At the HSE06 level, RuRhCoAl (space group P3m1) shows a magnetic moment per atom of 0.83 μB per atom. At the PBEsol level, Tl₂CrFCl₃ (space group Immm, orthorhombic) shows a magnetic moment per atom of 0.57 μB per atom. At the LDA level, Li₂TlMnBr₆ (space group P-1, triclinic) shows a magnetic moment per atom of 0.40 μB per atom. According to HISS, the (100) surface of IrCo7Ni2 (space group C2/m) (12.5 Å film) has a magnetic moment per atom of 1.72 μB per atom.